compound	space group	functional	formation energy per atom [eV per atom]
CsSrP	P4/nmm	r2SCAN+rVV10	-0.93
SmIrIn5	P4/mmm	r2SCAN meta-GGA	-0.52
Cu3BrCl2	Cmc21	r2SCAN+rVV10	-0.48
LiErTe2	R-3m	optB86b-vdW	-1.31